Computed values

Within PBEsol, a (100)-oriented NiCaO3 surface (No. 140) (5.0 Å thin film) is found to have a N(E) within ~0.2 eV of E_F of 0.887 states/eV per atom and a max. atomic spin moment m_s of 0.000 Bohr magnetons. a (010)-oriented HgCu2GeSTe3 surface (No. 8) (8.5 Å thin film) was studied in HSE06, where its theoretical bandgap energy equals 1.5 eV. a (001)-oriented In6NiRh5 surface (No. 10) (20.5 Å thin film) was studied in HSEsol, where its N(E) within ~0.2 eV of E_F equals 0.318 states/eV per atom. Within PET-OMat-S (machine-learned potential), titanium incorporated on the manganese sublattice in Mn2W (No. 227) (1/16 substitution) is found to have a substitution energy of 0.2 eV. Within r2SCAN, a neutral lithium vacancy defect in Ti2ScLiO6 (No. 26) (periodic cell with 40 atoms) is found to have a total spin moment per cell of 1 Bohr magnetons and a max. atomic spin moment m_s of 0.427 Bohr magnetons. Sn4Ge4SeSTe6 (No. 2) was studied in r2SCAN, where its volume equals 28 Å³/atom. Ga4Ru4Ca3 (No. 217) was studied in MS-PBEl, where its N(E) within ~0.4 eV of E_F equals 0.587 states/eV per atom. Within r2SCAN, a neutral interstitial nitrogen atom in NiCo2HfSi5 (No. 156) (36-atom simulation cell, with respect to the elemental phases) is found to have an E_form of -1.3 eV. Ru3Ta (No. 194) was studied in vdW-DF-cx, where its N(E) within ~0.2 eV of E_F equals 1.218 states/eV per atom. a (100)-oriented MgRb2Cl2Br2 surface (No. 139) (7.5 Å thin film) was studied in HSEsol, where its conduction band minimum below the vacuum level equals 1.7 eV. Within PET-OMat-S (machine-learned potential), Al3Ga2P3Sb2 (No. 44) is found to have a G_H of 37.87 GPa, a Young's modulus E in the Hill approximation of 94.49 GPa, a Poisson's ratio (Hill) of 0.248, a calculated Vickers hardness (empirical relation) of 5.718 GPa, a longitudinal wave velocity of the polycrystalline aggregate of 5.437 km/s and an isotropic aggregate V_S of 3.149 km/s. Within r2SCAN, La2Pt8Cu2Al3Ga (Pm) is found to have a N(E) within ~0.4 eV of E_F of 0.393 states/eV per atom and a mixing energy relative to LaPt4CuAl2 and LaPt4CuGa2 in the R-3m structure of -0.794 meV per atom. Within HSE06, a neutral O interstitial in CaPbSn2O6 (Amm2) (30-atom cell, from the pure elements) is found to have an E_form of 1.0 eV. Within r²SCAN+rVV10, SnHf2S5Se (No. 8) is found to have a m_h* (harmonic average over directions) of 0.505 m₀. As measured, Si0.5Ge0.5 (alloy, amorphous) has an optical gap of 1.45 eV (film, hydrogenated a-Si,Ge:H, about 50 at.% Ge, glow discharge, Tauc plot). Neutral silicon on the germanium site (next to 3 Ge and 1 Si) in SiGe (No. 44) (periodic cell with 32 atoms) was studied in r2SCAN, where its theoretical widest gap in the density of states around E_F equals 0.694 eV and its theoretical energy gap between occupied and unoccupied states equals 0.694 eV. PbSn2InCo2 (No. 65) was studied in optB88-vdW (remark: doubtful: it includes the strain energy of another functional's geometry), where its E_form equals 0.1 eV per atom.